Simulation summary

| Formula | System | Method | Remark | Result |
|---|---|---|---|---|
| reaction TaH3(Cp)* → TaH2(Cp)* + H* on N-terminated ε-TaN(10-11) | - | harmonic transition-state theory on optB88-vdW//rev-vdW-DF2 | the same calculation in rev-vdW-DF2 missed its lab check on barriers | log10 of the forward rate constant in s⁻¹ (200 °C) 8.0; log10 of the forward rate constant in s⁻¹ (300 °C) 9.0; log10 of the forward rate constant in s⁻¹ (400 °C) 9.7; log10 of the backward rate constant in s⁻¹ (300 °C, per site at unit coverages) 4.3 |
| reaction Ru(PhEt)(chd)* → Ru(cyclo[C(CHCH3)CHCHCHCHCH])(chd)* + H* on Ru(0001) precovered with 0.6 PhEt per nm² | 1.59 nm² cell, PhEt: ethylbenzene, chd: 1,3-cyclohexadiene | harmonic transition-state theory on rev-vdW-DF2 | this method missed its lab check on clean surfaces' barriers; may be too fast, as any rise to the separated fragments isn't counted | log10 of the forward rate constant in s⁻¹ (200 °C) 10.9; log10 of the forward rate constant in s⁻¹ (300 °C) 11.3; log10 of the forward rate constant in s⁻¹ (400 °C) 11.6 |
| reaction MoCp(CO)2(NO)* → MoCp(CO)(NO)* + CO* on Mo(110) | - | harmonic transition-state theory on RPBE//rev-vdW-DF2 | it probably has a faster way to split | log10 of the forward rate constant in s⁻¹ (200 °C) 7.0; log10 of the forward rate constant in s⁻¹ (300 °C) 8.1; log10 of the forward rate constant in s⁻¹ (400 °C) 8.9; log10 of the backward rate constant in s⁻¹ (300 °C, per site at unit coverages) 5.1; log10 of the reaction probability per collision from the gas (300 °C) 0.0 |
| reaction RhCp(CO)2* → Rh(CO)2* + (Cp)* on Rh(211) | - | harmonic transition-state theory on optB88-vdW//rev-vdW-DF2 | the same calculation in rev-vdW-DF2 missed its lab check on barriers; a bond is so stretched that an adsorbate may be little more than its pieces; it probably has a faster way to split; no saddle was found on the path | log10 of the forward rate constant in s⁻¹ (200 °C) 11.6; log10 of the forward rate constant in s⁻¹ (300 °C) 12.1; log10 of the forward rate constant in s⁻¹ (400 °C) 12.5 |
| surface reaction CF(a) → C(a) + F(a) on the Ir(211) facet | - | harmonic transition-state theory on optB88-vdW//rev-vdW-DF2 | the same calculation in rev-vdW-DF2 missed its lab check on barriers | log10 of the forward rate constant in s⁻¹ (200 °C) 2.2; log10 of the forward rate constant in s⁻¹ (300 °C) 4.1; log10 of the forward rate constant in s⁻¹ (400 °C) 5.5; log10 of the backward rate constant in s⁻¹ (300 °C, per site at unit coverages) 1.9 |
| the reaction Ni(tmeda)Cl2* + Si* → Ni(tmeda)Cl* + SiCl* on Ni-terminated δ-Ni2Si(100) (axes b < a < c) | tmeda: tetramethylethylenediamine | harmonic transition-state theory on rev-vdW-DF2 | this method missed its lab check on barriers; the surface itself rearranges | log10 of the forward rate constant in s⁻¹ (200 °C, per site at unit coverages) 5.1; log10 of the forward rate constant in s⁻¹ (300 °C, per site at unit coverages) 6.6; log10 of the forward rate constant in s⁻¹ (400 °C, per site at unit coverages) 7.6; log10 of the backward rate constant in s⁻¹ (300 °C, per site at unit coverages) -4.7 |
| SiF(a) → F(a) + Si(a) on the CoSi₂(111) surface terminated by Si | - | harmonic transition-state theory on r2SCAN+rVV10//rev-vdW-DF2 | the same calculation in rev-vdW-DF2 missed its lab check on barriers; the saddle has no imaginary mode on a rigid slab | log10 of the forward rate constant in s⁻¹ (200 °C) -0.6; log10 of the forward rate constant in s⁻¹ (300 °C) 1.8; log10 of the forward rate constant in s⁻¹ (400 °C) 3.5; log10 of the backward rate constant in s⁻¹ (300 °C, per site at unit coverages) 6.1 |
| elementary step Mo(HI)(NH)* → Mo(NH)* + HI* on the Mo/N termination of β-Mo₂N(001) | - | harmonic transition-state theory on RPBE//rev-vdW-DF2 | - | log10 of the forward rate constant in s⁻¹ (200 °C) 9.7; log10 of the forward rate constant in s⁻¹ (300 °C) 10.3; log10 of the forward rate constant in s⁻¹ (400 °C) 10.7 |